| Formula | Space group | Case | Theory | Remark | Result |
|---|---|---|---|---|---|
| Cu | Fm-3m | interstitial Br, another low site, Br next to 7 Cu, 1.57 Å from the nearest ideal Cu site | r²SCAN | rough, from a coarse k-mesh | trace of the relaxation volume tensor 34.5 Å³ |
| 4H-carborundum | - | complex of B at the C position and S at the C position, ground-state structure at each charge state q | DD-r2SCAN | not checked against measurements | relaxation volume (charge state -1, electron reservoir at the VBM) 16.1 Å³; Ω$_{rel}$ for q = -1 with E$_{F}$ at the conduction-band minimum 15.7 Å³; rate of change of the formation energy with equibiaxial tensile strain in (001), charge -1, Fermi level at the top of the valence band -425 meV/%; rate of change of the formation energy with uniaxial-stress tensile strain along [100], q = -1, Fermi energy at the valence band edge, lowest value over orientations -184 meV/%; upper limit over orientations of the formation energy vs. tensile strain slope, uniaxial stress along [100], charge -1, Fermi energy at the valence band edge -142 meV/% |
| elemental silicon-I | - | complex of Au on a lattice site and N on a lattice site, ground-state structure at each charge state q | HSE | - | relaxation volume (charge state +1, electron reservoir at the VBM) -18.5 Å³; Ω$_{rel}$ for q = +1 with E$_{F}$ at the conduction-band minimum -21.3 Å³; lower bound over defect orientations of the formation energy change per unit tensile biaxial strain in the (001) plane, charge +1, Fermi level at VBM 93 meV/%; upper bound over defect orientations of the formation energy change per unit tensile biaxial strain in the (001) plane, charge +1, Fermi level at VBM 178 meV/%; rate of change of the formation energy with uniaxial-stress tensile strain along [110], q = +1, Fermi energy at the valence band edge, lowest value over orientations -4 meV/%; upper limit over orientations of the formation energy vs. tensile strain slope, uniaxial stress along [110], charge +1, Fermi energy at the valence band edge 171 meV/% |
| wurtzite ZnO | P63mc | In on Zn's site next to N on O's site, in its lowest form at each charge | HSEsol | not checked against measurements | V$_{rel}$ (q = 0) 7.4 Å³; strain derivative of the formation energy in charge state 0 under tensile biaxial strain in the (001) plane -82 meV/%; formation energy change per unit tensile strain under [100] uniaxial stress, defect charge 0 -22 meV/% |
| orthorhombic disilicon dinitride oxide | Cmc2$_{1}$ | complex of B at the Si position and a N vacancy, ground-state structure at each charge state q | r²SCAN | not checked against measurements | V$_{rel}$ (q = 0) -10.9 Å³; strain derivative of the formation energy in charge state 0 under tensile biaxial strain in the (001) plane 107 meV/%; formation energy change per unit tensile strain under [100] uniaxial stress, defect charge 0 46 meV/% |
| beta-gallia | - | complex of Li at the Ga position and Sn at the Ga position, ground-state structure at each charge state q | HSEsol | not checked against measurements | V$_{rel}$ (q = 0) 8.1 Å³ |
| cubic boron monoarsenide | - | complex of an As-on-B antisite defect and an As-on-B antisite defect, ground-state structure at each charge state q | HSEsol | not checked against measurements | relaxation volume (charge state +1, electron reservoir at the VBM) 32.3 Å³; Ω$_{rel}$ for q = +1 with E$_{F}$ at the conduction-band minimum 31.3 Å³; lower bound over defect orientations of the formation energy change per unit tensile biaxial strain in the (001) plane, charge +1, Fermi level at VBM -515 meV/%; upper bound over defect orientations of the formation energy change per unit tensile biaxial strain in the (001) plane, charge +1, Fermi level at VBM -344 meV/%; rate of change of the formation energy with uniaxial-stress tensile strain along [110], q = +1, Fermi energy at the valence band edge, lowest value over orientations -252 meV/%; upper limit over orientations of the formation energy vs. tensile strain slope, uniaxial stress along [110], charge +1, Fermi energy at the valence band edge -111 meV/% |
| rutile stannic oxide | P4$_{2}$/mnm | Mo at the Sn position, ground-state structure at each charge state q | HSE | not checked against measurements | V$_{rel}$ (q = 0) -1.9 Å³ |
| hexagonal Ta$_{5}$N$_{6}$ | P6$_{3}$/mcm | O interstitial migration, at the energy maximum along the 3D migration pathway, 3 Ta and 4 N around O, host N pushed off regular sites | r²SCAN | the real crystal is probably full of vacancies, unlike this ideal one; rough, from a coarse k-mesh | trace of the relaxation volume tensor 13.5 Å³ |
| alpha-aluminium oxide | R$\bar{3}$c | complex of C at the O position and Ca at the Al position, ground-state structure at each charge state q | HSE | the pair may not be bound; not checked against measurements | relaxation volume (charge state -2, electron reservoir at the VBM) 20.5 Å³; Ω$_{rel}$ for q = -2 with E$_{F}$ at the conduction-band minimum 4.1 Å³ |
| diamond-cubic Ge | Fd-3m | Ga on Ge's site next to Sb on Ge's site, in its lowest form at each charge | DD-r2SCAN | - | V$_{rel}$ (q = 0) 11.8 Å³; strain derivative of the formation energy in charge state 0 under tensile biaxial strain in the (001) plane -71 meV/%; dE_f/dε for uniaxial stress ∥ [110] (ε > 0 in tension, q = 0, min. over orientations) -35 meV/%; strain sensitivity of the defect formation energy under [110] uniaxial tensile stress, signed maximum over orientations (q = 0) -34 meV/% |
| wurtzite aluminium nitride | P6$_{3}$mc | complex of Ca at the Al position and Li at the Al position, ground-state structure at each charge state q | DD-r2SCAN | not checked against measurements | relaxation volume (charge state -2, electron reservoir at the VBM) 15.2 Å³; Ω$_{rel}$ for q = -2 with E$_{F}$ at the conduction-band minimum 1.2 Å³; rate of change of the formation energy with equibiaxial tensile strain in (001), charge -2, Fermi level at the top of the valence band -639 meV/%; rate of change of the formation energy with uniaxial-stress tensile strain along [100], q = -2, Fermi energy at the valence band edge, lowest value over orientations -229 meV/%; upper limit over orientations of the formation energy vs. tensile strain slope, uniaxial stress along [100], charge -2, Fermi energy at the valence band edge -224 meV/% |
| cubic indium(III) phosphide | F$\bar{4}$3m | complex of Be at the In position and an In vacancy, most stable configuration on the diffusion path | r²SCAN | the pair may not be bound; this method missed its lab check | relaxation volume (charge state -4, electron reservoir at the VBM) -39.7 Å³; Ω$_{rel}$ for q = -4 with E$_{F}$ at the conduction-band minimum -94.5 Å³ |
| monoclinic ZrO2 | P21/c | Cl on O's site next to Si on Zr's site, in its lowest form at each charge | HSE | not checked against measurements | relaxation volume (charge state +1, electron reservoir at the VBM) 3.9 Å³; Ω$_{rel}$ for q = +1 with E$_{F}$ at the conduction-band minimum 3.3 Å³; rate of change of the formation energy with equibiaxial tensile strain in (001), charge +1, Fermi level at the top of the valence band 159 meV/%; rate of change of formation energy with axial tensile strain, stress applied along [100] only, charge +1, electron chemical potential at the valence band maximum 35 meV/% |
| 3C-gallium(III) phosphide | - | complex of S at the P position and H in an interstitial position, ground-state structure at each charge state q | HSE | the pair may not be bound; not checked against measurements | relaxation volume (charge state +2, electron reservoir at the VBM) 14.9 Å³; Ω$_{rel}$ for q = +2 with E$_{F}$ at the conduction-band minimum 8.6 Å³; lower bound over defect orientations of the formation energy change per unit tensile biaxial strain in the (001) plane, charge +2, Fermi level at VBM -94 meV/%; upper bound over defect orientations of the formation energy change per unit tensile biaxial strain in the (001) plane, charge +2, Fermi level at VBM -93 meV/%; rate of change of the formation energy with uniaxial-stress tensile strain along [110], q = +2, Fermi energy at the valence band edge, lowest value over orientations -64 meV/%; upper limit over orientations of the formation energy vs. tensile strain slope, uniaxial stress along [110], charge +2, Fermi energy at the valence band edge -27 meV/% |
| rock-salt zirconium mononitride | Fm$\bar{3}$m | P at the Zr position | r²SCAN | not checked against measurements | trace of the relaxation volume tensor -0.3 Å³; strain derivative of the formation energy under tensile biaxial strain in the (001) plane 8 meV/%; dE_f/dε (uniaxial stress ∥ [100], tensile ε > 0) 3 meV/% |
| zinc-blende gallium(III) arsenide | F$\bar{4}$3m | complex of an As-on-Ga antisite defect and B at the Ga position, ground-state structure at each charge state q | HSE | - | relaxation volume (charge state +2, electron reservoir at the VBM) -15.7 Å³; Ω$_{rel}$ for q = +2 with E$_{F}$ at the conduction-band minimum 21.8 Å³; lower bound over defect orientations of the formation energy change per unit tensile biaxial strain in the (001) plane, charge +2, Fermi level at VBM 78 meV/%; upper bound over defect orientations of the formation energy change per unit tensile biaxial strain in the (001) plane, charge +2, Fermi level at VBM 87 meV/%; rate of change of the formation energy with uniaxial-stress tensile strain along [110], q = +2, Fermi energy at the valence band edge, lowest value over orientations 37 meV/%; upper limit over orientations of the formation energy vs. tensile strain slope, uniaxial stress along [110], charge +2, Fermi energy at the valence band edge 43 meV/% |
| wurtzite beryllia | - | complex of a Be vacancy and a Be vacancy, ground-state structure at each charge state q | DD-r2SCAN | not checked against measurements | V$_{rel}$ (q = 0) 4.9 Å³; strain derivative of the formation energy in charge state 0 under tensile biaxial strain in the (001) plane -105 meV/%; dE_f/dε for uniaxial stress ∥ [100] (ε > 0 in tension, q = 0, min. over orientations) -78 meV/%; strain sensitivity of the defect formation energy under [100] uniaxial tensile stress, signed maximum over orientations (q = 0) 28 meV/% |
| wurtzite gallium(III) nitride | - | complex of Be at the Ga position and Mn at the Ga position, ground-state structure at each charge state q | r²SCAN | not checked against measurements | relaxation volume (charge state -1, electron reservoir at the VBM) -5.8 Å³; Ω$_{rel}$ for q = -1 with E$_{F}$ at the conduction-band minimum -11.5 Å³; rate of change of the formation energy with equibiaxial tensile strain in (001), charge -1, Fermi level at the top of the valence band 97 meV/%; rate of change of the formation energy with uniaxial-stress tensile strain along [100], q = -1, Fermi energy at the valence band edge, lowest value over orientations 31 meV/%; upper limit over orientations of the formation energy vs. tensile strain slope, uniaxial stress along [100], charge -1, Fermi energy at the valence band edge 37 meV/% |
| α-quartz silicon dioxide | P3$_{2}$21 | complex of Ge at the Si position and N at the O position, ground-state structure at each charge state q | DD-r2SCAN | not checked against measurements | relaxation volume (charge state -1, electron reservoir at the VBM) 7.5 Å³; Ω$_{rel}$ for q = -1 with E$_{F}$ at the conduction-band minimum -13.1 Å³; rate of change of the formation energy with equibiaxial tensile strain in (001), charge -1, Fermi level at the top of the valence band -35 meV/%; rate of change of the formation energy with uniaxial-stress tensile strain along [100], q = -1, Fermi energy at the valence band edge, lowest value over orientations -23 meV/%; upper limit over orientations of the formation energy vs. tensile strain slope, uniaxial stress along [100], charge -1, Fermi energy at the valence band edge -10 meV/% |
| cubic cobalt metal | Fm$\bar{3}$m | He interstitial migration, ferromagnetic, highest transition state on the 3D diffusion path, He with 6 Co neighbors | RPBE | rough, from a coarse k-mesh | trace of the relaxation volume tensor 7.8 Å³ |
| monoclinic hafnium dioxide | P2$_{1}$/c | complex of Mg at the Hf position and Si at the Hf position, ground-state structure at each charge state q | r²SCAN | not checked against measurements | relaxation volume (charge state -2, electron reservoir at the VBM) 2.4 Å³; Ω$_{rel}$ for q = -2 with E$_{F}$ at the conduction-band minimum 0.7 Å³; rate of change of the formation energy with equibiaxial tensile strain in (001), charge -2, Fermi level at the top of the valence band 144 meV/%; rate of change of formation energy with axial tensile strain, stress applied along [100] only, charge -2, electron chemical potential at the valence band maximum -23 meV/% |
| diamond (carbon) | - | complex of Be on a lattice site and S on a lattice site, ground-state structure at each charge state q | HSE | - | V$_{rel}$ (q = 0) 10.1 Å³; strain derivative of the formation energy in charge state 0 under tensile biaxial strain in the (001) plane -521 meV/%; dE_f/dε for uniaxial stress ∥ [110] (ε > 0 in tension, q = 0, min. over orientations) -287 meV/%; strain sensitivity of the defect formation energy under [110] uniaxial tensile stress, signed maximum over orientations (q = 0) -229 meV/% |
| zinc-blende ZnTe | - | complex of P at the Te position and H in an interstitial position, ground-state structure at each charge state q | DD-r2SCAN | not checked against measurements | V$_{rel}$ (q = 0) -4.3 Å³; strain derivative of the formation energy in charge state 0 under tensile biaxial strain in the (001) plane 12 meV/%; dE_f/dε for uniaxial stress ∥ [110] (ε > 0 in tension, q = 0, min. over orientations) -3 meV/%; strain sensitivity of the defect formation energy under [110] uniaxial tensile stress, signed maximum over orientations (q = 0) 15 meV/% |